When IrInO4 (#14) is calculated with MACE-MPA-0 (machine-learned potential), the enthalpy of formation is -1.20 eV atom⁻¹.
When CaTiN2(100) surface (#59) (5.4 Å thick) is calculated with HSE06, the surface energy σ is 1.40 J/m^2.
We ran r2SCAN+rVV10 on nickel substituting for cobalt (3-fold site) in Mn2Co21B6 (#225) (sublattice concentration 1/21) (remark: doubtful: it includes the strain energy of another functional's geometry) and found that its ΔE_sub is -0.30 eV.
We ran rVV10 on antimony substituting for selenium (site 2 of 3) in TaWSSe3 (#164) (sublattice concentration 1/18) and found that its ΔE_sub is 1.91 eV.
When V3Rh2Pt3 (#6) is calculated with MACE-MPA-0 (machine-learned potential), the V/N is 14.3 Å³ per atom.
When Pt2AgSn4 (#166) is calculated with r2SCAN-L, the density of electronic states g(E) within roughly 0.4 eV on either side of the Fermi level is 0.364 states/eV per atom.
When copper substituting for titanium in corundum-type Ti2O3 (#167) (sublattice concentration 1/16) is calculated with HSE06 (remark: doubtful: it includes the strain energy of another functional's geometry), the ΔE_sub is 3.93 eV.
When K2HfH6(10-10) surface (#189) (21.7 Å thick) is calculated with WC, the calculated bandgap energy is 3.24 eV.